Calculated properties

Crystal; Symmetry; System; measured; Theory; Remark; Result
MgZnCd6S3Se5; #8; -; -; DFT-PBE; -; computed electronic band gap 0.84 eV
VW2Si6; #69; (001) surface plane, 20.4 Å thick film; -; DFT-PBE; -; electronic density of states near the Fermi level (within about 0.2 eV) 0.464 states/eV per atom
ordered PdSn0.5Ge0.5; #31; -; -; DFT-PBE; -; V/N 18.5 Å^3/atom
TiMo3CN; #44; (010) surface plane, 4.2 Å thick film; -; DFT-PBEsol; -; E_surf 2.17 J/m2
WSe2; #194; neutral Se-site vacancy (V(Se)), in-plane strain: -3% biaxial, plane: (0001), cell size: 24 atoms, μ_Se at the Se-rich limit; -; PBE+D3(BJ); -; defect formation energy 2.66 eV
VWSi; #189; -; -; DFT-PBE; doubtful: it includes the strain energy of another functional's geometry; formation energy from the elements -0.26 eV atom⁻¹
InGaSSe; R3m; -; -; PBE+D3(BJ); -; minimum optical phonon frequency ω_min at the Γ point (imaginary modes negative) 49.73 cm⁻¹
Ta2O5; Pbam; -; Ta2O5 (phase not stated): band gap 4.0 eV; HSE06@PBE; -; "computed largest energy gap near the Fermi level 4.870 eV; computed E_LUMO − E_HOMO 4.870 eV"